| compound | system | functional | cell volume normalized per cation site [Å3] |
|---|---|---|---|
| Zn/Si co-doped zinc-blende Al0.67Sc0.33N (4.17% Zn and 4.17% Si, as fractions of cation sites) | stress-free, one quasi-random Al28Sc16Si2Zn2N48 cell | r²SCAN+rVV10 | 23.22 |